Computed values

Compound & Case & Method & Remark & Closest Mn-N separation at the solute atom [angstrom] & Closest Mn-Ir separation at the solute atom [angstrom] & Closest Mn-Ti separation at the solute atom [angstrom] & Bader charge of the Mn solute [e] & Hirshfeld spin moment of the Mn solute [μ_B] & Manganese solute atomic volume from Voronoi analysis [Å³] \\
\hline
Mn at the coincidence interface of Ir(111) with TiN(001) & most stable site, one solute atom per 1.02 nm², matched at 16:11 surface cells, rotated by 4.3°, TiN strained by 3.6% and 0.3% & r²SCAN & an idealized interface, with no sites tried inside the TiN & 2.24 & 2.72 & 2.99 & 1.03 & 3.77 & 14.8 \\